{"formula": "CdCaI4", "sg": "#12", "case": "2D sheet, number of layers: 2", "xc": "r2SCAN+D3(BJ)", "remark": "doubtful", "hole effective mass (harmonic mean over directions) [m_0]": 0.740}
{"formula": "In2S3 (indium sulfide)", "sg": "#8", "xc": "r2SCAN+D3(BJ)", "hole effective mass (harmonic mean over directions) [m_0]": 0.806}
{"formula": "Sr3SSe2", "sg": "Immm", "xc": "DFT (PBEsol)", "hole effective mass (harmonic mean over directions) [m_0]": 0.430, "polycrystalline shear modulus in the Voigt-Reuss-Hill approximation [GPa]": 30.84, "E_VRH [GPa]": 76.13, "ν_VRH": 0.234, "vL (polycrystal) [km s⁻¹]": 4.518}
{"formula": "InGaSe3", "sg": "#36", "xc": "r2SCAN+D3(BJ)", "hole effective mass (harmonic mean over directions) [m_0]": 0.630}